{"compound": "gaseous GaHFCl", "system": "name: chlorofluorohydridogallium", "method": "ωB97X-D3(BJ)", "distance between the gallium and hydrogen atoms [Å]": 1.537, "distance between the gallium and fluorine atoms [Å]": 1.748, "distance between the gallium and chlorine atoms [Å]": 2.119, "Cl–Ga–F interatomic angle [°]": 113, "Cl–Ga–H interatomic angle [°]": 126, "F–Ga–H interatomic angle [°]": 121}
{"compound": "gaseous GaH2(SiMe3)⁻", "system": "doublet, anion of: dihydrido(trimethylsilyl)gallium", "method": "ωB97X-D3(BJ)", "centre-to-ligand Ga–H distance [Å]": 1.612, "distance between the gallium and silicon atoms [Å]": 2.398, "bond angle ∠(H–Ga–H) [°]": 113, "H–Ga–Si interatomic angle [°]": 115}